Simulation summary

1. titanium atom replacing ruthenium at the Σ3 [1-10](112) symmetric tilt grain boundary in RuAl of CsCl type, 1 solute atom per 0.87 nm²: DFT-PBEsol (remark: not checked against measurements) segregation energy from a substitutional site in bulk RuAl (negative if bound) (most stable site) -0.84 eV